Simulation summary

the sublimation 1/2 Ce2(OtBu)8(s) → CeC16H36O4(g) (P21/c molecular crystal with 2 formula units in the primitive unit cell) was studied in rev-vdW-DF2 (remark: this method missed its lab check on differences between like compounds; probably too high, as the crystal has no thermal expansion or disorder; a very soft mode may overstate the entropy and pressure), where its sublimation entropy at 298 K and 1 bar equals 347 J/(mol K). solid-state Fe(C7H4F6P)2 (C2/c molecular crystal with 2 formula units in the primitive unit cell) was studied in rev-vdW-DF2 (remark: this method missed its lab check on differences between like compounds; probably too high, as the crystal has no thermal expansion or disorder), where its sublimation entropy at 298 K and 1 bar equals 239 J/(mol K). solid Cr(C5H5)(allyl)(CO)2 (disordered molecular crystal modeled as ordered, space group P21/c, 8 formula units in the primitive cell) was studied in rev-vdW-DF2 (remark: this method missed its lab check on differences between like compounds; probably too high, as the crystal has no thermal expansion or disorder), where its sublimation entropy at 298 K and 1 bar equals 196 J/(mol K).